Simulation summary

Compound  Theory  Spacing [Å]
Pt(111) in contact with TiO2(001) (brookite structure)  r2SCAN+rVV10  1.98